First-principles data

We ran PET-OMAD-S (machine-learned potential) on Zr$_2$HfCN$_2$ (P3m1) and found that its elastic stiffness c44 is 176.3 GPa.
We ran GGA-PBEsol on Ba2SrSi6N2O12 (P3) and found that its m$_h$* (harmonic average over directions) is 1.979 m_e.